formula; space group; system; theory; remark; result
PtNi3Al4; I4/mmm, tetragonal; indium-on-aluminum substitution (InAl), substituted fraction x = 1/16; r²SCAN+SOC; doubtful: it includes the strain energy of another functional's geometry; energy of substitution 1.55 eV
NbRhNi; Amm2, orthorhombic; (100) surface, 9.6 Å thick film; r²SCAN+rVV10; -; N(E) within ~0.2 eV of EF 0.744 states/eV per atom
Cs2HgClBr3; Immm, orthorhombic; (100) surface, 10.9 Å thick film; DFT-r2SCAN; -; electron affinity (EA) 3.82 eV
Ga2SSeTe; Cc, monoclinic; (010) surface, 6.9 Å thick film; DFT-HSE06; -; valence band maximum below the vacuum level 6.00 eV
PdSnSe4; P2/m, monoclinic; -; rVV10; -; volume per atom 23.6 Å3/atom
Pt3Ni5Ge5Si3; Cm, monoclinic; neutral missing germanium atom (VGe) (site 2 of 4), 32-atom host supercell, chemical potentials taken from the elemental phases; DFT-PBEsol; -; defect formation enthalpy ΔHf 1.81 eV
IrRh2Ni5; I4/mmm, tetragonal; neutral rhodium antisite on the iridium site (RhIr), 32-atom host supercell, chemical potentials taken from the elemental phases; SevenNet-l3i5 (machine-learned potential); -; defect formation enthalpy ΔHf -0.11 eV
Ti4Fe; I4/m, tetragonal; (100) surface, 10.6 Å thick film; PET-OMat-S (machine-learned potential); -; γ_surf 2.02 J/m2
LaAuZn2; Cmcm, orthorhombic; -; r²SCAN+D3(BJ)-ATM; doubtful: it includes the strain energy of another functional's geometry; formation energy from the elements -0.57 eV/atom
PtTeCl2; P-1, triclinic; -; GLLB-SC; -; effective mass of electrons 0.65 m_0
Lu2SiGeO7; Cm, monoclinic; -; DFT-r2SCAN; -; "mass per unit volume 6.467 g/cm^3; average nearest-neighbor distance 1.772 Å; lattice constant a 6.828 Å; cell parameter along the b axis 8.931 Å; length of lattice vector c 4.847 Å; lattice parameter β (conventional cell) 102.1 °"
AgInSe2; P3m1; -; DFT-PBEsol; doubtful; mean Fermi velocity ⟨vF⟩ 2.893 10⁵ m/s